DFT results

Ba2CuO2Cl (R-3m) was studied in r2SCAN, where its elastic constant C11 equals 73.7 GPa, its elastic constant C12 equals 40.1 GPa, its elastic constant C13 equals 32.8 GPa, its elastic constant C33 equals 65.9 GPa, its elastic constant C44 equals 14.4 GPa and its elastic constant C14 equals 4.9 GPa.

monoclinic C2O12P2Sn4 (P2_1/c) was studied in r2SCAN, where its elastic constant C44 equals 20.4 GPa, its elastic constant C55 equals 28.8 GPa, its elastic constant C66 equals 10.5 GPa, its elastic constant C15 equals -7.0 GPa, its elastic constant C25 equals -5.1 GPa and its elastic constant C35 equals -9.7 GPa.

Within r2SCAN+U, Ni2HfGeO6 (R3) is found to have an elastic constant C15 of -13.5 GPa.

Within r2SCAN, hexagonal GaNiZn2 (P6_3/mmc) is found to have an elastic constant C11 of 218 GPa, an elastic constant C12 of 103 GPa, an elastic constant C13 of 67.9 GPa, an elastic constant C33 of 202 GPa and an elastic constant C44 of 53.4 GPa.

Within r2SCAN+rVV10, monoclinic GaIrS3 (P2_1/m) is found to have an elastic constant C44 of 9.6 GPa, an elastic constant C55 of 16.8 GPa, an elastic constant C66 of 43.3 GPa, an elastic constant C15 of -2.0 GPa, an elastic constant C25 of -1.8 GPa and an elastic constant C35 of 7.3 GPa.

Within r2SCAN, orthorhombic Nb2Si (Pnma) is found to have an elastic constant C44 of 123 GPa, an elastic constant C55 of 96.3 GPa and an elastic constant C66 of 149 GPa.

orthorhombic AuCTi2 (Cmcm) was studied in r2SCAN, where its elastic constant C44 equals 88.0 GPa, its elastic constant C55 equals 90.1 GPa and its elastic constant C66 equals 26.1 GPa.

monoclinic FeMnNiS3 (P2_1/m) was studied in r2SCAN+rVV10, where its elastic constant C11 equals 42.4 GPa, its elastic constant C12 equals 17.5 GPa, its elastic constant C13 equals 25.8 GPa, its elastic constant C22 equals 100 GPa, its elastic constant C23 equals 20.2 GPa and its elastic constant C33 equals 83.2 GPa.

Within r2SCAN, monoclinic Rb3PuO4(OH)2·H2O (P2_1/c) is found to have an elastic constant C44 of 10.1 GPa, an elastic constant C55 of 9.5 GPa, an elastic constant C66 of 11.9 GPa, an elastic constant C15 of -0.7 GPa, an elastic constant C25 of 0.9 GPa and an elastic constant C35 of 2.3 GPa.

Within r2SCAN, monoclinic PdPt6Zn2 (C2/m) is found to have an elastic constant C44 of 45.8 GPa, an elastic constant C55 of 79.0 GPa, an elastic constant C66 of 57.7 GPa, an elastic constant C15 of 24.8 GPa, an elastic constant C25 of -32.1 GPa and an elastic constant C35 of 25.8 GPa.

Within r2SCAN, cubic BNi6Zn2 (Fm-3m) is found to have an elastic constant C11 of 260 GPa, an elastic constant C12 of 166 GPa and an elastic constant C44 of 78.6 GPa.

Within r2SCAN, orthorhombic Hf2N2Sc (Immm) is found to have an elastic constant C11 of 356 GPa, an elastic constant C12 of 86.0 GPa, an elastic constant C13 of 79.8 GPa, an elastic constant C22 of 461 GPa, an elastic constant C23 of 108 GPa and an elastic constant C33 of 277 GPa.

trigonal ordered ZnGa0.25Al1.75 (P-3m1) was studied in r2SCAN, where its elastic constant C11 equals 123 GPa, its elastic constant C12 equals 62.2 GPa, its elastic constant C13 equals 73.5 GPa, its elastic constant C33 equals 125 GPa, its elastic constant C44 equals 27.9 GPa and its elastic constant C14 equals -0.3 GPa.

Within r2SCAN, tetragonal Al5PdSr (P4/mmm) is found to have an elastic constant C11 of 164 GPa, an elastic constant C12 of 24.2 GPa, an elastic constant C13 of 32.5 GPa, an elastic constant C33 of 157 GPa, an elastic constant C44 of 55.0 GPa and an elastic constant C66 of 44.1 GPa.

Within r2SCAN, tetragonal CuNb2Pd (P4/mmm) is found to have an elastic constant C11 of 222 GPa, an elastic constant C12 of 208 GPa, an elastic constant C13 of 135 GPa, an elastic constant C33 of 295 GPa, an elastic constant C44 of 107 GPa and an elastic constant C66 of 109 GPa.

Within r2SCAN, orthorhombic Ca2Cu2Si3 (Cmcm) is found to have an elastic constant C11 of 153 GPa, an elastic constant C12 of 35.8 GPa, an elastic constant C13 of 43.0 GPa, an elastic constant C22 of 173 GPa, an elastic constant C23 of 42.2 GPa and an elastic constant C33 of 179 GPa.

orthorhombic AsBa2Ge3Ru4 (Amm2) was studied in r2SCAN, where its elastic constant C44 equals 47.0 GPa, its elastic constant C55 equals 46.9 GPa and its elastic constant C66 equals 53.8 GPa.

Within r2SCAN+rVV10, monoclinic AsPtSe4 (C2/m) is found to have an elastic constant C46 of -9.1 GPa.

paraelectric ISSb was studied in r2SCAN+rVV10, where its elastic constant C11 equals 32.1 GPa, its elastic constant C12 equals 10.9 GPa, its elastic constant C13 equals 9.6 GPa, its elastic constant C22 equals 64.8 GPa, its elastic constant C23 equals 17.1 GPa and its elastic constant C33 equals 33.4 GPa.

orthorhombic Ca5Ga6Y (Immm) was studied in r2SCAN, where its elastic constant C11 equals 86.1 GPa, its elastic constant C12 equals 47.6 GPa, its elastic constant C13 equals -2.7 GPa, its elastic constant C22 equals 55.2 GPa, its elastic constant C23 equals 43.0 GPa and its elastic constant C33 equals 96.3 GPa.

Within r2SCAN, GdPtSn (P-62m) is found to have an elastic constant C11 of 192 GPa, an elastic constant C12 of 71.8 GPa, an elastic constant C13 of 87.5 GPa, an elastic constant C33 of 164 GPa and an elastic constant C44 of 63.2 GPa.

Within r2SCAN+rVV10, triclinic C9H10NO12Pr (P-1) is found to have an elastic constant C44 of 13.9 GPa, an elastic constant C55 of 31.9 GPa, an elastic constant C66 of 14.8 GPa, an elastic constant C14 of 1.0 GPa, an elastic constant C15 of -7.6 GPa and an elastic constant C16 of -1.4 GPa.

triclinic AgF6Sn (P-1) was studied in r2SCAN, where its elastic constant C11 equals 46.7 GPa, its elastic constant C12 equals 3.3 GPa, its elastic constant C13 equals 25.0 GPa, its elastic constant C22 equals 32.4 GPa, its elastic constant C23 equals 19.4 GPa and its elastic constant C33 equals 59.2 GPa.

monoclinic Ag2Au2Mg (C2/m) was studied in r2SCAN, where its elastic constant C44 equals 45.7 GPa, its elastic constant C55 equals 29.2 GPa, its elastic constant C66 equals 47.3 GPa, its elastic constant C15 equals 15.8 GPa, its elastic constant C25 equals -1.9 GPa and its elastic constant C35 equals -10.5 GPa.

KBeInCl4 (P21/m) was studied in r2SCAN+rVV10, where its elastic constant C11 equals 30.7 GPa, its elastic constant C12 equals 7.2 GPa, its elastic constant C13 equals 11.2 GPa, its elastic constant C22 equals 39.5 GPa, its elastic constant C23 equals 10.2 GPa and its elastic constant C33 equals 32.7 GPa.

triclinic C24H20N2O10Pb2 (P-1) was studied in r2SCAN+rVV10, where its elastic constant C24 equals 2.0 GPa, its elastic constant C25 equals 7.1 GPa, its elastic constant C26 equals -0.7 GPa, its elastic constant C34 equals 2.3 GPa, its elastic constant C35 equals -3.5 GPa and its elastic constant C36 equals -2.2 GPa.

monoclinic N3Na4Re (Cc) was studied in r2SCAN, where its elastic constant C44 equals 20.1 GPa, its elastic constant C55 equals 20.4 GPa, its elastic constant C66 equals 18.5 GPa, its elastic constant C15 equals 10.6 GPa, its elastic constant C25 equals 6.5 GPa and its elastic constant C35 equals 0.1 GPa.

monoclinic Ag3CuF7 (Cm) was studied in r2SCAN, where its elastic constant C46 equals -3.5 GPa.

Within r2SCAN+rVV10, tetragonal P2S8Zr (P-4n2) is found to have an elastic constant C11 of 46.9 GPa, an elastic constant C12 of 17.9 GPa, an elastic constant C13 of 8.5 GPa, an elastic constant C33 of 18.7 GPa, an elastic constant C44 of 2.7 GPa and an elastic constant C66 of 11.8 GPa.

hexagonal IrNb3S6 (P6_322) was studied in r2SCAN, where its elastic constant C11 equals 226 GPa, its elastic constant C12 equals 70.6 GPa, its elastic constant C13 equals 62.1 GPa, its elastic constant C33 equals 200 GPa and its elastic constant C44 equals 87.3 GPa.

Within r2SCAN, triclinic MoNb2Ta4 (P-1) is found to have an elastic constant C44 of 50.5 GPa, an elastic constant C55 of 62.0 GPa, an elastic constant C66 of 60.7 GPa, an elastic constant C14 of 0.8 GPa, an elastic constant C15 of -0.9 GPa and an elastic constant C16 of -2.5 GPa.

monoclinic I2OTa (C2/m) was studied in r2SCAN+rVV10, where its elastic constant C44 equals 20.1 GPa, its elastic constant C55 equals 18.7 GPa, its elastic constant C66 equals 11.3 GPa, its elastic constant C15 equals -3.2 GPa, its elastic constant C25 equals 0.0 GPa and its elastic constant C35 equals -15.5 GPa.